Simulation summary

[GGA-PBE] wurtzite CdS(11-20) surface, 8.4 Å thick layer: calculated minimum direct energy gap = 1.819 eV [observed: bulk CdS (greenockite, P63mc): band gap 2.4 eV]
[DFT-LDA] cubic Ti2C: density of states within about 0.4 eV of the Fermi energy = 0.550 states/eV per atom